1. an isolated pair of neutral Sc atoms, lowest electronic state found, classical scattering by the repulsive part of the potential, by centre-of-mass energy: scalar-relativistic PBE0 (remark: not checked against measurements) diffusion cross-section Q⁽¹⁾ at E = 100 eV 3.33 Å², diffusion cross-section Q⁽¹⁾ at E = 300 eV 1.93 Å², diffusion cross-section Q⁽¹⁾ at E = 1000 eV 0.964 Å², diffusion cross-section Q⁽¹⁾ at E = 3000 eV 0.444 Å²
2. Na + Sb system (two neutral atoms in free space), classical trajectories on the repulsive branch of the lowest potential curve found, at the stated c.m. energy: scalar-relativistic Hartree-Fock (remark: not checked against measurements) diffusion cross-section Q⁽¹⁾ at E = 100 eV 3.68 Å², diffusion cross-section Q⁽¹⁾ at E = 300 eV 2.22 Å², diffusion cross-section Q⁽¹⁾ at E = 1000 eV 1.08 Å², diffusion cross-section Q⁽¹⁾ at E = 3000 eV 0.509 Å²
3. B + Sn system (two neutral atoms in free space), classical trajectories on the repulsive branch of the lowest potential curve found, at the stated c.m. energy: scalar-relativistic Hartree-Fock (remark: not checked against measurements) diffusion cross-section Q⁽¹⁾ at E = 100 eV 2.68 Å², diffusion cross-section Q⁽¹⁾ at E = 300 eV 1.48 Å², diffusion cross-section Q⁽¹⁾ at E = 1000 eV 0.686 Å², diffusion cross-section Q⁽¹⁾ at E = 3000 eV 0.290 Å²
4. Y + Pb system (two neutral atoms in free space), classical trajectories on the repulsive branch of the lowest potential curve found, at the stated c.m. energy: scalar-relativistic ωB97M-V (remark: not checked against measurements) diffusion cross-section Q⁽¹⁾ at E = 100 eV 5.80 Å², diffusion cross-section Q⁽¹⁾ at E = 300 eV 3.64 Å², diffusion cross-section Q⁽¹⁾ at E = 1000 eV 2.06 Å², diffusion cross-section Q⁽¹⁾ at E = 3000 eV 1.13 Å²